Simulation summary

DFT (r2SCAN) gives LaMgZn2 (space group Fm-3m) a mass per unit volume of 5.54 g/cm3, an E_compound − E_competing phases of -19 meV/atom, a cohesion energy of 2.49 eV/atom and a density of states at the Fermi level of 0.39 per eV per atom.